Computed values

- melt-quenched amorphous Si0.45Y0.26Mg0.2Ti0.09O1.67: a learned potential mass density (ρ) 3.399 g/cc, number of atoms per unit volume 76.285 atoms/nm³, mean cation coordination number 4.988
- melt-quenched amorphous AlHfSiOxNy (Al:Hf:Si = 66:28:6, O:N = 82:18): r2SCAN with HSE06's shift (remark: a learned potential made the glass) calculated optical band gap (Tauc) 4.723 eV, refractive index (633 nm) 1.903